Computed values

| compound | case | method | Si-Si distance (bond to the leaving group) [Å] | Si-F distance (new bond) [Å] | angle between the new bond and the bond to the leaving group [degrees] |
|---|---|---|---|---|---|
| second intermediate in the aqueous cleavage of the Si-Si bond of SiH-Si across the dimer of a nine-atom cage cut from Si(100) and capped with H (a cluster model of silicon) by HF2⁻ | 3 further explicit waters, etchant at 1 mol/L, associative path; at this point: with the bond broken and a new group on the center | B3LYP-D4/C-PCM | 4.059 | 1.665 | 155 |